{"compound": "EuMgGa3", "space_group": "I-4m2", "method": "DFT (r2SCAN)", "electrons per atom (filled shells, Eu 5d)": 1.7, "band centre from the Fermi level (filled shells, Eu 5d) [eV]": -2.86, "electrons per atom (filled shells, Eu 4f)": 6.8, "band centre from the Fermi level (filled shells, Eu 4f) [eV]": -0.38, "electrons per atom (filled shells, Ga 4s)": 1.1, "band centre from the Fermi level (filled shells, Ga 4s) [eV]": -6.77}
{"compound": "AuIr₄La₂As₃", "space_group": "P4̄m2", "method": "DFT (r2SCAN)", "reflectance (450 nm) [%]": 50, "reflectance (550 nm) [%]": 48, "reflectance (633 nm) [%]": 47, "reflectance (650 nm) [%]": 47}
{"compound": "UCuNaSe₄", "space_group": "P2₁/m", "method": "DFT (r2SCAN)", "net moment [μB/atom]": 0.00}
{"compound": "Sn₂AuCa₂", "space_group": "C2/m", "system": "119Sn Mössbauer effect", "method": "DFT (r2SCAN)", "mean isomer shift against CaSnO3 or SnO2 [mm/s]": 1.92}
{"compound": "ZnFeLa₂C", "space_group": "P4/mmm", "method": "r2SCAN + spin-orbit coupling", "orbital moments (spins along c, Fe) [μB]": 0.051, "orbital moments (spins along a, Fe) [μB]": 0.031}
{"compound": "RuTa₃B₇", "space_group": "Cmcm", "method": "DFT (r2SCAN)", "permittivity at 633 nm (ε1)": -5.8, "permittivity at 633 nm (ε2)": 31}
{"compound": "In₁₄Co₇Zr₉", "space_group": "Fm3̄m", "method": "DFT (r2SCAN)", "states at the Fermi level per eV per atom of its element (Zr 4d)": 0.28, "states at the Fermi level per eV per atom of its element (Co 3d)": 0.31, "states at the Fermi level per eV per atom of its element (In 5s)": 0.026, "states at the Fermi level per eV per atom of its element (In 5p)": 0.17}
{"compound": "GaPt₂MgLa", "space_group": "I4̄m2", "method": "DFT (r2SCAN)", "interband ε2 (3 eV)": 13, "interband ε2 (5 eV)": 6.9}
{"compound": "Bi₂CuSr₆", "space_group": "P6̄2m", "method": "r2SCAN+rVV10", "mean Bader basin volume (Sr) [Å³]": 25.3, "mean Bader basin volume (Cu) [Å³]": 61.2, "mean Bader basin volume (Bi) [Å³]": 61.5}
{"compound": "OsRbCsF₆", "space_group": "P312", "method": "hybrid DFT (HSE06)", "computed least direct gap [eV]": 2.30}
{"compound": "AuAg₂Cu₂Pd₂", "space_group": "C2/m", "method": "DFT (r2SCAN)", "energy of formation [eV/atom]": -0.04}
{"compound": "BiCeCa", "space_group": "I4/mmm", "method": "r2SCAN+rVV10", "nearest neighbours (Ce–Ce) [Å]": 3.24, "nearest neighbours (Ca–Bi) [Å]": 3.25}
{"compound": "TaIrSr₂O₆", "space_group": "C2/m", "system": "193Ir Mössbauer effect", "method": "DFT (r2SCAN)", "isomer shift against Ir metal (Ir) [mm/s]": -2.13}
{"compound": "Mo₃Y₂Ge₄", "space_group": "Pnma", "method": "DFT (r2SCAN)", "mean Bader basin volume (Y) [Å³]": 14.7, "mean Bader basin volume (Mo) [Å³]": 17.2, "mean Bader basin volume (Ge) [Å³]": 19.6}
{"compound": "Pd₂BaGe", "space_group": "R3̄m", "method": "DFT (r2SCAN)", "permittivity at 633 nm (ε1)": -0.13, "permittivity at 633 nm (ε2)": 10}
{"compound": "Hf5Rh4Cu", "space_group": "P4/mmm", "method": "DFT (r2SCAN)", "computed band gap with spin-orbit coupling [eV]": 0.00}